Calculated properties

## CaTiCl₅ (space group C2/c)
PBEsol results
volume per atom: 26 Å³/atom

## YInOS₂ (space group P4/nmm)
optB88-vdW results
volume per atom: 20 Å³/atom